Calculated properties

- Tl2PdClBr3 (010) surface (space group Amm2), 10.1 Å thin film: mBEEF ionization potential (IP) 5.83 eV
- gallium monoxide (010) surface (space group Immm), 9.9 Å thin film: hybrid DFT (HSE06) ionization potential (IP) 5.80 eV
- RbBiF6 (space group R-3), (11-20) surface, 15.7 Å film: r2SCAN+SOC ionization potential (IP) 10.21 eV
- 1T-TiS2 (space group P-3m1), sheet, 3 layers: MS2 ionization potential (IP) 6.07 eV
- hexagonal lanthanum oxysulfide (11-20) surface, 8.0 Å thin film: DFT (r2SCAN) ionization potential (IP) 4.36 eV
- Cs2PbZn2S4 (010) surface (space group C2/m), 4.0 Å thin film: PBEsol+D3(BJ) ionization potential (IP) 4.31 eV
- RbPbTlBr6 (11-20) surface (space group P312), 11.3 Å thin film: PBEsol+D3(BJ) ionization potential (IP) 6.54 eV
- NiAs-type BaO (space group P63/mmc), (11-20) surface, 7.5 Å film: SCAN+rVV10 ionization potential (IP) 1.99 eV [experimental value: BaO (Fm-3m): ionisation energy 5 eV (photoemission threshold)]
- Sb2SeTe2 (space group P2_1/m), isolated sheet, 2L: DFT (LDA) ionization potential (IP) 5.11 eV
- cadmium iodide (space group P-3m1), isolated sheet, layer number N = 1: DFT (LDA) ionization potential (IP) 6.41 eV
- Cd2CuP2O8 (space group P-1), (001) surface, 13.0 Å film: DFT (PBEsol) ionization potential (IP) 6.31 eV
- cadmium oxide (101) surface (space group I4/mcm), 8.0 Å thin film: DFT (LDA) ionization potential (IP) 5.65 eV
- Cd3ZnS2Te2 (space group P3m1), (11-20) surface, 6.4 Å film: DFT (PBEsol) ionization potential (IP) 5.67 eV
- Zn4SSe2Te (11-20) surface (space group R3m), 10.0 Å thin film: DFT (r2SCAN) ionization potential (IP) 5.65 eV
- AuGaSe2 (010) surface (space group Pna2_1), 8.5 Å thin film: DFT (LDA) ionization potential (IP) 5.88 eV
- CuCoS2 (space group R-3m), (11-20) surface, 14.9 Å film: hybrid DFT (HSE06) ionization potential (IP) 6.08 eV
- PbTi2O5 (space group Pmmn), (100) surface, 9.3 Å film: WC ionization potential (IP) 5.34 eV
- BaCdBiF, (100) film, about 9 Å thick (on the ordered crystal's own axes), with P for the outermost Bi: hybrid DFT (HSE06) ionization potential (IP) 2.65 eV
- Cd2STe (11-20) surface (space group R3m), 6.5 Å thin film: DFT (r2SCAN) ionization potential (IP) 5.75 eV
- AgCd2GaS4 (100) surface (space group I-42m), 8.6 Å thin film: HSE12 ionization potential (IP) 7.09 eV
- Ba2SbSnP (100) surface (space group P2_1/m), 14.7 Å thin film: DFT (LDA) ionization potential (IP) 2.90 eV
- InSiTe3, sheet: hybrid DFT (HSE06) ionization potential (IP) 5.70 eV
- HgB2C8N8 (space group P-3m1), isolated sheet, layer number N = 1: rVV10 ionization potential (IP) 9.64 eV
- MgZn2S3 (space group I-4m2), (100) surface, 5.8 Å film: HSE06@PBE ionization potential (IP) 6.79 eV